Calculated properties

We ran PBE+D3(BJ) on a Sb dopant on a Sn site in S3 Se1 Sn1 Zr1 in P3m1 (site fraction 1/4) (remark: doubtful) and found that its total spin magnetic moment of the cell is 0.089 Bohr magnetons and its largest local magnetic moment (spin contribution) is 0.014 Bohr magnetons. We ran vdW-DF-C09 on an isolated sheet of Bi2 Ge1 Se1 Te3 in R3m (2-layer stack) and found that its cleaving energy is 0.52 J/m^2. We ran rev-vdW-DF2 on an isolated sheet of Cl2 Ni1 O2 Sn1 in Pmm2 (layer count 1) and found that its mean distance to the closest neighbouring atom is 2.184 Å, its distance between the outermost atomic planes is 5.266 Å, its length of lattice vector a is 3.394 Å and its lattice parameter b is 4.019 Å. We ran DFT-PBEsol on a (001)-oriented surface of Ga1 Gd1 O3 in C2/m (thickness t = 5.8 Å) and found that its surface formation energy is 1.41 J/m^2. We ran DFT-PBE on a (11-20)-oriented surface of ordered Cs0.5Rb0.5F in R-3m (thickness t = 6.3 Å) and found that its computed minimum direct band gap is 3.867 eV. When a (110)-oriented surface of C1 N1 Nb1 Zr1 in P4/mmm (thickness t = 4.6 Å) is calculated with rSCAN, the WF is 2.83 eV. When the (001) surface of YO in Fm-3m (12.1 Å film) is calculated with DFT-PBE, the WF is 2.63 eV. We ran MACE-MPA-0 (machine-learned potential) on Co1 Ni1 Si8 V2 in C2/m and found that its bulk modulus K is 112 GPa. When a (11-20)-oriented surface of Cu1 Ti1 in P-6m2 (thickness t = 8.1 Å) is calculated with DFT-PBE, the surface formation energy is 1.51 J/m^2. When a (10-10)-oriented surface of In in P63/mmc (thickness t = 14.5 Å) is calculated with DFT-PBEsol, the WF is 3.95 eV. When In (tetragonal, In type, I4/mmm) is measured, the work function is 4.08 eV. When Cd1 O3 Pd1 in Cc is calculated with SevenNet-l3i5+D3(BJ) (machine-learned potential), the bulk modulus K is 92 GPa. We ran PW91 on a (11-20)-oriented surface of ordered InP0.5Sb0.5 in P3m1 (thickness t = 8.7 Å) and found that its computed minimum direct band gap is 1.213 eV. When a (110)-oriented film of Co1 Si2 (about 10 Å thick, with molybdenum in place of the outermost cobalt) is calculated with DFT-PBEsol, the N(E) within ~0.2 eV of EF is 0.522 states/eV per atom. When a neutral C interstitial in Au1 Tl2 in I4/mcm (simulation box of 24 atoms) is calculated with DFT-r2SCAN, the maximum host-atom displacement is 0.508 Å. When a neutral missing Si atom in ordered Si0.5Ge0.5 in Imm2 (-1% biaxial strain in the (001) plane (tetragonal {100}), 32-atom supercell, Si-rich conditions) is calculated with DFT (LDA), the ΔEf is 2.62 eV. We ran DFT (LDA) on a (010)-oriented surface of ordered LiCl0.75Br0.25 in C2/m (thickness t = 9.1 Å) (remark: doubtful: it includes the strain energy of another functional's geometry) and found that its surface formation energy is 0.44 J/m^2. When Gd2BiO2 in I4/mmm is calculated with DFT-PBEsol, the largest local magnetic moment (spin contribution) is 6.764 Bohr magnetons. We ran r²SCAN+D4 on a neutral missing Li atom (site 3 of 5) in Cl2 Li5 P1 in P2/m (simulation box of 32 atoms) (remark: doubtful) and found that its total spin magnetic moment of the cell is 0.333 Bohr magnetons and its largest local magnetic moment (spin contribution) is 0.039 Bohr magnetons. When a neutral missing W atom (8-fold site) in Nb2 W3 in Fmmm (simulation box of 35 atoms) is calculated with r²SCAN+D3(BJ)-ATM, the N(E) within ~0.4 eV of EF is 0.615 states/eV per atom. We ran DFT-PBE on the (010) surface of Si2P2S in Cmc21 (9.4 Å film) and found that its ionization potential is 5.41 eV. We ran PBE+D3(BJ) on an isolated sheet of CdI2-type PtSe2 (4-layer stack) (remark: doubtful) and found that its N(E) within ~0.2 eV of EF is 0.177 states/eV per atom. We ran DFT-PBEsol on substitutional P in C in Fd-3m (site fraction 1/32) and found that its energy of substitution is 5.97 eV. We ran DFT-r2SCAN on Li4Mg3Hg in Im-3m and found that its N(E) within ~0.4 eV of EF is 0.364 states/eV per atom and its excess enthalpy over a mechanical mixture of Pm-3m LiHg and Pm-3m LiMg is -1.039 meV per atom. We ran DFT-HSE06 on an isolated sheet of Ge1 Se1 and found that its ionization potential is 4.76 eV.